compound, symmetry, system, method, result
BiNbSb2O10, Pm, -, DFT (PBEsol), ΔE_f -1.48 eV atom⁻¹
Pb2TiTaO6, P4/mmm, -1% uniaxial strain along [100], DFT (PBE), average volume per atom 13.2 Å3/atom